crystal; symmetry; method; mean density of states in a window of roughly ±0.2 eV centred on EF [states/eV per atom]
Pt2Pd2GeSi3; Pm; DFT (LDA); 0.258